First-principles data

Task: estimate the r2SCAN result for orthorhombic calcium metaborate in Imm2 (without spin polarization).
Answer: calculated density 3.26 g/cc and energy of cohesion 6.58 eV/atom
Measurements on CaB2O4 (II, Pccn) find a density of 2.885 g/cm³ (high-pressure form).

Task: estimate the rev-vdW-DF2 result for monoclinic Si2O3Br2 in C2.
Answer: calculated density 2.62 g/cc

Task: estimate the r2SCAN result for trigonal LaAlTeO6 in P312.
Answer: calculated density 5.54 g/cc, energy relative to the most stable decomposition products -26 meV atom⁻¹ and energy of cohesion 5.57 eV/atom

Q: What does r2SCAN give for orthorhombic W2FeNiSi2 in Cmcm?
A: The calculated density is 12.24 g/cc, the energy of cohesion is 6.07 eV/atom and the electronic DOS g(EF) is 0.54 per eV per atom.

Task: estimate the r2SCAN result for monoclinic lithium hexafluoroaurate in P21/c.
Answer: calculated density 5.23 g/cc, energy relative to the most stable decomposition products 7 meV atom⁻¹ and energy of cohesion 2.91 eV/atom

Task: estimate the r2SCAN result for tetragonal LaRuGe3 in I4mm.
Answer: calculated density 7.63 g/cc, energy relative to the most stable decomposition products -41 meV atom⁻¹, energy of cohesion 5.03 eV/atom and electronic DOS g(EF) 0.39 per eV per atom

Task: estimate the r2SCAN+rVV10 result for monoclinic calcium dibromide in C2/m.
Answer: calculated density 3.28 g/cc and energy of cohesion 4.00 eV/atom
In experiments on CaBr2 (Pnnm), the density is 3.353 g/cm³ (given as specific gravity) and the cohesive energy is 3.76 eV per atom (heats of formation).

Q: What does r2SCAN give for Ba3Hf2SnO9 in P-3m1?
A: The calculated density is 7.93 g/cc, the energy relative to the most stable decomposition products is -1 meV atom⁻¹ and the energy of cohesion is 6.45 eV/atom.